First-principles data

| Compound | Symmetry | Method | Remark | Result |
|---|---|---|---|---|
| GaAl2Sb3 | C2221 | r²SCAN | without LO-TO splitting | highest zone-center phonon 334 cm-1 |
| Co2In3 | P-3m1 | r²SCAN | - | formation energy 0.10 eV/atom |